Simulation summary

PBE gives tetragonal BST50 (BaSrTi$_2$O$_6$) (P4/mmm) ((100) plane strained biaxially by -2.4%) a V/N of 12.3 A^3/atom.